{"formula": "RuPbO2S", "sg": "P4/mmm", "xc": "MACE-MPA-0 (machine-learned potential)", "G_Hill [GPa]": 21.59, "E_Hill [GPa]": 60.39, "elastic stiffness constant C11 [GPa]": 187.8, "elastic stiffness constant C12 [GPa]": 183.0, "elastic stiffness constant C13 [GPa]": 60.79, "elastic stiffness constant C33 [GPa]": 83.74}
{"formula": "MgP2TiS6", "case": "sheet", "xc": "DFT (PBE)", "remark": "not the ground state", "DOS(EF) [states/eV per atom]": 0.203, "spin polarisation near the Fermi level [%]": 36.67, "largest local magnetic moment (spin contribution) [μ_B]": 1.191}
{"formula": "Tl2Y2S3O", "sg": "Pm", "case": "+2% biaxial strain in the (001) plane", "xc": "DFT (PBEsol)", "mean atomic volume [Å^3/atom]": 24}
{"formula": "alpha-cristobalite silicon dioxide", "sg": "P4_12_12", "case": "[110] axis strained by +2%, remaining dimensions unchanged", "xc": "DFT (PBE)", "strain energy Es [meV/atom]": 0.856, "uniaxial stress (tension positive) [GPa]": 1.169}
{"formula": "Ti2Si", "sg": "Fd-3m", "xc": "WC", "DOS near EF (about ±0.4 eV) [states/eV per atom]": 0.874}
{"formula": "NaLiTaNbO6", "sg": "C2", "xc": "WC", "remark": "doubtful: it includes the strain energy of another functional's geometry", "formation energy from the elements [eV per atom]": -2.6}
{"formula": "SnHfSr2O6", "sg": "P4/mcc", "xc": "rSCAN", "remark": "doubtful: it includes the strain energy of another functional's geometry", "formation energy from the elements [eV per atom]": -3.2}
{"formula": "BiCoTi", "sg": "F-43m", "case": "with the lattice vectors of ZrCoBi", "xc": "DFT (r2SCAN)", "remark": "doubtful", "softest optical mode frequency at q = 0 (negative if unstable) [cm^-1]": 172.9}
{"formula": "Bi3AsSe6", "case": "two-dimensional structure, uniaxially strained by +1.2% along a shortest lattice vector", "xc": "DFT (PBE)", "cell length a [Å]": 4.131, "b [Å]": 7.109, "⟨dNN⟩ [Å]": 2.791, "out-of-plane distance between the outermost atoms [Å]": 6.972, "minimum distance from As to its nearest neighbors [Å]": 2.492, "distance from arsenic to the furthest atom in its first coordination sphere [Å]": 3.175}
{"formula": "VMnAs2Br2", "sg": "Pm", "xc": "DFT-LDA", "magnetic moment per atom [μ_B/atom]": 0.3}
{"formula": "sodium metasilicate", "sg": "Cmc2_1", "case": "+2.4% biaxial (010) strain at constant perpendicular cell length", "xc": "revPBE", "remark": "doubtful", "mh* (harmonic average over directions) [m_0]": 3.424}
{"formula": "Ga6P5As", "sg": "P3m1", "xc": "DFT (PBE)", "calculated direct band gap [eV]": 1.331}
{"formula": "In7AlP6As2", "sg": "Pm", "xc": "DFT (PBE)", "formation energy from the elements [eV per atom]": -0.3}
{"formula": "Ti3WSi2Ge2", "sg": "Pm", "case": "under biaxial strain of -3.6% in the (001) plane", "xc": "DFT (r2SCAN)", "cell length a [Å]": 4.753, "b [Å]": 2.946, "c lattice constant [Å]": 8.376, "theoretical density [g/cm^3]": 7.489, "⟨dNN⟩ [Å]": 2.639, "minimum distance from Ti to its nearest neighbors [Å]": 2.633}
{"formula": "alpha-Ti", "sg": "P63/mmc", "xc": "AM05", "DOS near EF (about ±0.2 eV) [states/eV per atom]": 1.010}
{"formula": "Al8Fe4Th", "sg": "I4/mmm", "case": "uniaxial strain ∥ [110]: -0.75%", "xc": "DFT (PBEsol)", "magnetic moment per atom [μ_B/atom]": 0.4}